{"compound": "BiInSe3", "space_group": "Pnma", "method": "DFT-HSE06", "average volume per atom [Å3/atom]": 28.5}